Simulation summary

Triisobutylaluminium adsorbed on a full inhibitor layer of butanethiol (bound by BuSH → C4H9S* + ½ H2; 6.1 per nm²) on W(110) (clean surface) (1.48 nm² surface unit cell) was studied in r2SCAN+rVV10, where its shortest distance from the molecule's Al to an inhibitor's H equals 2.88 Å, its height of the precursor's Al above the undisturbed layer's top heavy atom equals 3.4 Å and its net Bader charge of the adsorbed molecule equals 0.01 e.